First-principles data

We ran r2SCAN on substitutional Re on the Ru site in amorphous Ru70Ta30 (average over sites) (remark: this method missed its lab check; a learned potential made the glass; sites were chosen for an easy hop of the host's atom) and found that its activation energy of the vacancy hop relative to that of Ru itself (difference in barriers minus vacancy binding) is 0.05 eV.
When substitutional Ge on the Ru site in amorphous Ru50Zr50 (average over sites) is calculated with r2SCAN (remark: this method missed its lab check; a learned potential made the glass; sites were chosen for an easy hop of the host's atom), the activation energy of the vacancy hop relative to that of Ru itself (difference in barriers minus vacancy binding) is 0.13 eV.